Computed values

a single Hf adatom at a close-packed step of Nb(110) / GGA-PBEsol / distance to the nearest Nb atom (at the step's foot) 2.70 Å / Bader charge (at the step's foot) 0.32 e / magnitude of its Hirshfeld spin moment (at the step's foot) 0.00 μB